crystal	system	functional	remark	C 1s core ionization energy (relative to the vacuum level of the surface with no adsorbate, calibrated using one experimental peak) [eV]
bare anatase TiO2(101)	C atom (bonded to 2 H, C and Al, and to Ti of the surface) of intact adsorbed AlEt3, coverage 0.86 per nm²	r²SCAN ΔSCF on r²SCAN+rVV10 geometries	its lab check passed, but had no case like this; at best metastable, as a reacted form is lower	288.75
hydroxyl-terminated α-Al2O3(0001) at a bridging OH coverage of 15.3 nm⁻²	C atom (in a molecule with no bond to the surface; bonded to 3 H and C) of intact adsorbed Pt(MeCp)Me3, adsorbed at an areal density of 0.73/nm²	r²SCAN ΔSCF on r²SCAN+rVV10 geometries	its lab check passed, but had no case like this	289.81